First-principles data

1. AgTaO(SeO3)2 [Cmcm], (110) surface, ending in O over half a plane of Ag, Se and 3 O, from the bulk band edges: r2SCAN+rVV10 ionization potential 6.12 eV
2. moganite (SiO2) [C2/c], (110) surface, ending in Si over O: DFT (r2SCAN) outer atoms move out from slab middle (Si) -0.71 Å
3. monoclinic HfO2 [P21/c, #14], N–Sn defect pair (N_{i}–Sn_{Hf}): PBE0 transition level above valence band (+3/+2) 1.60 eV, transition level above valence band (+2/+1) 2.39 eV, transition level above valence band (+1/0) 2.74 eV, transition level above valence band (0/-1) 2.91 eV, transition level above valence band (-1/-3) 4.22 eV
4. zinc-blende GaAs, Cu_{i} diffusion, charge state +1: hybrid DFT (HSE06) migration barrier (in all three dimensions) 0.21 eV
5. dolomite CaMgC2O6 [R-3, #148], O-site vacancy (VO): r2SCAN with HSE06 band edges transition level above valence band (-1/-2) 7.11 eV, transition level below conduction band (-1/-2) 0.10 eV
6. AlInCu2Se4 [I-4, #82], Cu-site vacancy (VCu), site 2c at 0 0.5 0.25, in the growth that favours it most: r2SCAN with HSE06 band edges formation energy with Fermi level at valence band top (charge 0) 0.52 eV, formation energy with Fermi level at valence band top (charge -1) 0.60 eV
7. LiMg4Os2H13 [P63/mmc], interstitial Li, in equilibrium with the phases into which the crystal would decompose: r2SCAN with HSE06 band edges (remark: further charges may be stable) formation energy with Fermi level in mid gap -0.43 eV
8. ZrHfO4 [Pc, #7], Y–Sr defect pair (YHf–SrHf), an ordered alloy: hybrid DFT (HSE06) (remark: the host may rearrange around Sr_Hf–Y_Hf(+2); the host may rearrange around Sr_Hf(+2)) binding energy (positive if they attract) (Sr_Hf(+2) + Y_Hf(0) → Sr_Hf–Y_Hf(+2)) 0.23 eV
9. CuSrSeF [P4/nmm, #129], Se-site vacancy (VSe), in the growth that favours it most: r2SCAN with HSE06 band edges formation energy with Fermi level in mid gap 2.35 eV
10. InSb0.978N0.022 [F-43m], random alloy: r2SCAN+rVV10 volume 34.1 Å³/atom
11. pyrite-type MgTe2, (110) slab, top layer Te, then Mg (out of Mg2Te2) and Te, from the bulk band edges: hybrid DFT (HSE06) electron affinity 3.91 eV
12. Al3GaO6 [R-3, #148], Ga-site vacancy (VGa): r2SCAN with HSE06 band edges (remark: further charges may be stable) unpaired electrons (charge -2) 1, unpaired electrons (charge -3) 0.00